{"compound": "Pt-Al compound PtAl", "space_group": "P2_13, cubic", "system": "freestanding 2.19-nm-thick (100)-oriented thin film, at 300 K, transport along the better-conducting in-plane <100> axis, 18 atomic layers thick, two Al/Pt surfaces each cut 0.92 Å above the adjacent Al/Pt layer", "method": "DFT (r2SCAN)", "remark": "not checked against measurements", "Sharvin conductance per width GSh/W at a Fermi-level offset of -0.2 eV [G₀/nm]": 6.90, "Sharvin conductance per width GSh/W at a Fermi-level offset of -0.1 eV [G₀/nm]": 6.11, "Sharvin conductance per width GSh/W at a Fermi-level offset of +0.1 eV [G₀/nm]": 5.20, "Sharvin conductance per width GSh/W at a Fermi-level offset of +0.2 eV [G₀/nm]": 5.93}
{"compound": "OH-terminated amorphous TiO2 (4.1 OH nm⁻²)", "system": "reaction O-H* + Hf(NMe2)4 → O-Hf(NMe2)3* + HNMe2 (Hf(NMe2)4 = tetrakis(dimethylamido)hafnium) at a full inhibitor layer of butanethiol (bound by BuSH + OH* → C4H9S* + H2O; 2.7 per nm²), slab cell with a surface area of 1.46 nm²", "method": "optB88-vdW//r2SCAN+rVV10", "remark": "not checked against measurements; a lower path may exist; a surface atom is drawn up, over an unknown barrier; from a constrained structure, not a true saddle; one patch of a glass that a learned potential made; the top may be a constrained point on the way into the layer", "transition-state energy relative to the separated reactants [eV]": -0.81, "increase in TS energy caused by the inhibitor, relative to the uninhibited surface, each at its best site [eV]": 1.36}